First-principles data

hydroxylated monoclinic HfO2(-111), with 2.3 terminal OH and 2.3 bridging OH per nm², C atom (in C2H6In; bonded to 3 H and In; one of 2 alike) of the adsorbed product of the step O-H* + InMe3 → O-InMe2* + CH4, coverage 0.76 per nm² | HSE06 ΔSCF on r²SCAN+rVV10 geometries (remark: not checked against measurements; the product may have lower forms) | ΔBE(C 1s) vs. C bonded to 3 H and In in InMe3(g): -0.47 eV